Computed values

We ran r2SCAN on Sr<sub>2</sub>Ir (Fm-3m) and found that its superconducting gap is 0.047 meV, its London penetration depth is 70 nm, its coherence length is 1100 nm, its Sommerfeld coefficient with phonon enhancement is 11 mJ/(K² mol of formula units), its states of both spins at Fermi level is 1.04 per eV per atom and its plasma energy is 3.4 eV.
We ran r2SCAN on SrZr<sub>4</sub>Se<sub>8</sub> (R-3m) and found that its superconducting gap is 0.10 meV, its London penetration depth is 88 nm, its coherence length is 640 nm, its Sommerfeld coefficient with phonon enhancement is 17 mJ/(K² mol of formula units), its states of both spins at Fermi level is 0.38 per eV per atom and its plasma energy is 2.7 eV.
When LaY<sub>2</sub>Ni<sub>4</sub>Al<sub>2</sub> (C2/m) is calculated with r2SCAN, the superconducting gap is 0.048 meV, the London penetration depth is 75 nm, the coherence length is 980 nm, the Sommerfeld coefficient with phonon enhancement is 21 mJ/(K² mol of formula units), the states of both spins at Fermi level is 0.70 per eV per atom and the plasma energy is 3.1 eV.
When Zr3Rh4 (R-3) is calculated with r2SCAN, the superconducting gap is 0.49 meV, the gap spread is 48 %, the London penetration depth is 100 nm, the coherence length is 61 nm, the Sommerfeld coefficient with phonon enhancement is 19 mJ/(K² mol of formula units) and the states of both spins at Fermi level is 0.63 per eV per atom.